Simulation summary

Within DD-RSH-CAM, La at the In position (La_{In}) in InAlP₂ (P4̄m2) is found to have a single stable charge state of the dopant of 0.00 e.
Within r²SCAN+rVV10, initially bare α-Al2O3(1-102), after adsorbing 4.1 HF per nm² (1.22 nm² cell) (remark: from a provisional projection) is found to have a ⟨ICOHP⟩ of F–Al bonds, added F bound to 1 Al of -7.03 eV and a ⟨ICOBI⟩(F–Al), added F, CN_Al = 1 of 0.53.
Within PBEsol at r²SCAN's lattice, the N–Nb complex (N_{O}–Nb_{Sn}) in tetragonal rutile SnO₂ (charge 0, Cs symmetry, local vibrational mode: the only one, mainly a stretch of Nb-N) (remark: its lab check passed, but had no case like this) is found to have a harm. freq. of 871 cm^-1.
Within harmonic transition-state theory on optB88-vdW//rev-vdW-DF2, Ta(CH₃)Cl₂* decomposition to TaCl₂* and CH₃* over the N-terminated (101̄1) facet of epsilon-TaN (remark: the same calculation in rev-vdW-DF2 missed its lab check on barriers) is found to have a log10(k1/s⁻¹), forward step, T = 200 °C of 3.7, a log10(k1/s⁻¹), forward step, T = 300 °C of 5.2, a log10(k1/s⁻¹), forward step, T = 400 °C of 6.2 and a log10(k_rev/s⁻¹) at 300 °C, per site at unit coverages of 3.2.
The band of the rock of CH3 bonded to C (mixed with the twist of CH2 bonded to C and Si; one mode per cell) at the reacting site after the step N-H* + Si(nPr)(OMe)3 → N-Si(nPr)(OMe)2* + MeOH on β-Si₃N₄(0001) with 6.0 NH₂/nm² and 6.0 NH/nm² (lateral cell size 1.5 nm²) was studied in GGA-PBEsol (remark: not checked against measurements; the product may have lower forms; rough, from few k-points), where its infrared intensity per cell, sum of the two in-plane polarizations equals 2.3 km/mol.
Sc on Al's site next to a vacancy of Al in wurtzite AlN (P63mc) (in its lowest form at each charge) was studied in HSE (remark: not checked against measurements), where its change in defect formation energy at -1.5% volumetric strain under hydrostatic deformation, charge state -2, Fermi level at the VBM equals 216 meV, its change in defect formation energy at +1.5% volumetric strain under hydrostatic deformation, charge state -2, Fermi level at the VBM equals -229 meV, its E_form(ε_biax = -2%) − E_form(ε_biax = 0), (001) plane, q = -2, EF = EV equals 1023 meV, its E_form(ε_biax = +2%) − E_form(ε_biax = 0), (001) plane, q = -2, EF = EV equals -1195 meV, its formation energy at -1% strain under [100] uniaxial stress relative to the unstrained crystal, charge state -2, energetically most favourable orientation, Fermi level at the valence band maximum equals 186 meV and its formation energy at +1% strain under [100] uniaxial stress relative to the unstrained crystal, charge state -2, energetically most favourable orientation, Fermi level at the valence band maximum equals -221 meV.
A surface Si atom (bonded to Ge and Si, and to 2 O of the adsorbate; 2.9 Å below the adsorbate-free surface's top heavy atom) beside reacted O3 (split into 2 × O (on Si) and O (on Ge and Si)) on Cl-terminated Si₀.₅Ge₀.₅(100)-(2×1) (one Cl per dimer atom) (adsorption density 0.82 nm⁻²) was studied in PBEsol ΔSCF on r²SCAN+rVV10 geometries (remark: one random arrangement of the alloy; other products may be lower), where its BE(Si 2p3/2) relative to E_vac of the surface prior to adsorption (single-line experimental calibration) equals 106.50 eV and its Si 2p3/2 chemical shift referenced to the substrate's own Si 2p3/2 line equals 1.13 eV.
Within HSE06 on r²SCAN geometries, a Ga atom (with a share of the trapped electrons; neighbours O at 1.88, 1.96 and 2.01 Å; nearest metal Ga at 2.50 Å; 3.27 Å from the defect) at interstitial H (charge -1; as a hydroxyl; nearest metals Ga at 2.4 Å, Ga at 2.4 Å, Ga at 2.5 Å, Ga at 3.0 Å and Ga at 3.2 Å) in a-Ga₂O₃ (remark: such values missed their lab check; a learned potential made the glass; metals trap two of the electrons; the sign means little, as η is near 1) is found to have a ⁷¹Ga C_Q of -25.7 MHz and an electric field gradient asymmetry parameter of 0.93.
the gas-phase addition MoO2(acac)2 + BCl3 → MoO(BCl2O)(acac)2Cl (acac: acetylacetonate) was studied in ωB97M-V//ωB97X-D3(BJ), where its Eckart tunneling correction factor for the highest transition state at 100 °C equals 1, its Eckart tunneling correction factor for the highest transition state at 200 °C equals 1, its Eckart tunneling correction factor for the highest transition state at 300 °C equals 1 and its Eckart tunneling correction factor for the highest transition state at 400 °C equals 1.
Within optB88-vdW//rev-vdW-DF2, the loss of one H atom from adsorbed (CH₃)₃CNH₂ to the Mo(110) surface, leaving CH₃C(CH₂)(CH₃)NH₂* and H*, at a N(CH₃)₂ precoverage of 3.6 per nm² (simulation cell of 1.12 nm² in the surface plane) (remark: the same calculation in rev-vdW-DF2 missed its lab check on clean surfaces' barriers; the layer rearranges into a higher form than its reference, and a lower one may exist) is found to have an activation barrier relative to the adsorbed reactant of 0.88 eV, a transition-state level on the energy profile, with the gas-phase reactant as zero of 0.54 eV and a ΔEa,app (covered − clean), with gas-phase reference states of 1.22 eV.
Within r²SCAN+rVV10, the reaction O-SiH2(NHtBu)* + OH → O-SiH(NHtBu)* + H2O (hydrogen abstraction by a radical; following O-H* + SiH2(NHtBu)2 → O-SiH2(NHtBu)* + tBuNH2; the grafted Si is bonded to one O of the surface) on SiO₂(101) (α-cristobalite, 4.9 single silanols/nm²) (periodic cell with a 1.63 nm² cross section) is found to have a Δμz per cell (z outward, surface after the step minus surface before, any gaseous product removed) of -0.04 e Å.
Within r²SCAN, an O vacancy near the interface in ZrO₂/SiO₂/Si(001) (0.1 Å inside a-SiO₂, from interface 3, the second interface of SiO₂ with ZrO₂, at a 3-fold Zr-coordinated site) (remark: one site in one model; the same calculation in HSE06 missed its lab check) is found to have a defect level (+1/0) above EV of silicon of 0.19 eV.
interstitial O near the interface of amorphous HfO2 on amorphous InGa3Zn2O8 (0.4 Å into the amorphous InGa3Zn2O8 from interface 2, bonded to 1 Ga + 1 Hf + 1 O at charge 0, bonded to 1 Ga + 2 Hf + 1 Zn at charge -2) was studied in HISS (remark: one site in one model; a metastable level in HSE06; the same calculation in HSE06 missed its lab check), where its thermodynamic transition level ε(-1/-2) relative to the valence band maximum of amorphous InGa₃Zn₂O₈ equals 2.10 eV.
Within r²SCAN+rVV10, layered hexagonal AlN alloyed with Zn and Si (16.7% and 16.7% of the cation sublattice, respectively), flat layers imposed (on a wurtzite-phase (0001) template at +2% epitaxial strain, single quasirandom Al₃₂Zn₈Si₈N₄₈ supercell) is found to have an effective coordination number of Al of 3.7, a mean bond length of aluminum atoms of 1.862 Å, an effective coordination number of Zn of 3.8, a mean bond length of zinc atoms of 1.967 Å, an effective coordination number of Si of 3.5 and a mean bond length of silicon atoms of 1.746 Å.
thermal ALD of Ni onto the Ni(111) surface, NiCp(NO) pulse then O₂ pulse (doses: 10 Pa for 2 s then 100 Pa for 10 s, with 5 s purges) was studied in a mean-field microkinetic model on RPBE//rev-vdW-DF2 (worse than guessing on published processes) (remark: this model missed its lab check; the growth of metal is probably false, as such processes give oxides; the model has no sink for the precursor's carbon, so any that stays limits growth; saturation is unsure, as dense layers rebuild the surface; self-limited growth), where its net Ni deposition per ALD cycle at 300 °C equals 2.1 atoms/nm² and its net Ni deposition per ALD cycle at 400 °C equals 4.0 atoms/nm².
the reaction Ru(hfac)2(CO)2* → Ru(CF3C(O)CC(CF3)O)(hfac)(CO)2* + H* on Ru(0001) precovered with 0.6 hfac per nm² (1.59 nm² cell, hfac: hexafluoroacetylacetonate) was studied in harmonic transition-state theory on optB88-vdW//rev-vdW-DF2 (remark: the same calculation in rev-vdW-DF2 missed its lab check on clean surfaces' barriers; an adsorbed state may be short-lived; may be too fast, as any rise to the separated fragments isn't counted), where its log10(k1/s⁻¹), forward step, T = 200 °C equals 4.6, its log10(k1/s⁻¹), forward step, T = 300 °C equals 6.2 and its log10(k1/s⁻¹), forward step, T = 400 °C equals 7.3.
An interstitial As atom (Asᵢ) in zircon (ZrSiO₄) was studied in G0W0@r²SCAN + r²SCAN relaxation energies (remark: a lower state may be missing; the host's gap may be too narrow; not converged with the cell's size; not checked against measurements), where its (+1/−1) CTL above the VBM equals 4.36 eV and its (−1/−3) CTL above the VBM equals 5.45 eV.
Within RPBE, C diffusion along the coincidence interface of Cu(111) with C-terminated 3C-SiC(-1-1-1) (13:9 coincidence cell, rotation angle 13.9°, SiC strained by -1.4% and -1.4%) (remark: the same calculation in r2SCAN missed its lab check; an idealized interface) is found to have a segregation energy relative to the most stable site in bulk Cu (negative = favourable) of -0.63 eV.
Within r²SCAN+rVV10, the reaction In(tfac)3* → In vacancy + In(tfac)3(g) (tfac = trifluoroacetylacetonate) at a top In atom (originally bonded to 6 F) on (011̄2) facet of InF₃ (lateral cell area of 1.17 nm²) (remark: not checked against measurements; a state may be metastable; crowded by its periodic images) is found to have a desorption energy of the volatile etch product of 2.64 eV.
amorphous indium gallium zinc oxide (In:Ga:Zn = 1:1:2 in atomic ratio) with interstitial hydrogen (mean value over the sites) was studied in HISS + transition-state theory with r²SCAN prefactors (remark: a learned potential made the glass; not checked against measurements; only 10 of 32 sites gave a value; in r2SCAN it would probably ionise first at some sites; a larger cell would probably lower r2SCAN's barrier at most sites), where its log10 of the hop rate (s⁻¹) for the lowest-barrier jump of metal-bound H to form a hydroxyl, charge state -1, 250 °C equals 0.1.
A native O interstitial (Oᵢ) in ferroelectric orthorhombic HfO₂ (total magnetization (μB): 1 for q = -1, 0 for q = -2) was studied in r²SCAN (remark: one charge is never the lowest (negative U); such values missed their lab check), where its effective mode energy in charge state -1, one-dimensional -1/-2 configuration coordinate equals 26 meV, its energy released on relaxing charge state -2 from the equilibrium geometry of charge state -1 to its own equals 1.62 eV, its HR factor, q = -2, starting at the q = -1 geometry equals 46, its effective mode energy in charge state -2, one-dimensional -1/-2 configuration coordinate equals 31 meV and its PL FWHM (0 K, electron capture, initial charge -1) equals 0.60 eV.
Within r²SCAN+rVV10, a perovskite CaTiO₃ supercell of 8 formula units with 1 Ti replaced by W and 1 Ca removed (lowest-energy configuration found, zero stress, space group P1, pseudocubic axes with a ≤ b ≤ c) (remark: not checked against measurements; the perovskite cell's tilts and polarity may come from its cation order; includes local shifts around the defects) is found to have a mean polar displacement Δ_Ti along a of 0.039 Å, a mean Ti polar displacement ⟨ub⟩ of 0.031 Å and an avg. Ti polar shift ∥ c of 0.060 Å.
An O atom (of a hydroxyl; neighbours Zn at 1.98 Å (which has 3 O), Zn at 2.01 Å (4 O), Zn at 2.15 Å (5 O); H at 1.002 Å; 1.0 Å from the defect) at interstitial H (charge -1; as a hydroxyl; nearest metals Zn at 2.3 Å, Zn at 2.7 Å, Zn at 2.7 Å, Ga at 2.8 Å and In at 2.8 Å) in amorphous In-Ga-Zn-O (In:Ga:Zn = 1:1:4) was studied in r²SCAN (remark: not checked against measurements; a learned potential made the glass; metals trap two of the electrons, and in HSE06 such forms are almost never as stable as charge +1; includes a lasting rearrangement of the glass; without the cell's charged background, about 0.2 eV higher per unit of positive charge; with the core hole its sign may differ), where its initial-state ΔBE(O 1s) vs. the O mean in the defect-free film equals 0.51 eV and its initial-state O 1s core-level shift (CLS) from the same atom's binding energy in the pristine structure equals 0.98 eV.
The adsorbed product of the step Ti(NMe2)4 → Ti(NMe2)3* + NMe2* on clean Pt(111) (adsorption density 0.94 nm⁻²) was studied in r²SCAN on r²SCAN+rVV10 geometries (remark: the program warned about the relaxation's electronic state; the product may have lower forms), where its work function after adsorption equals 3.41 eV.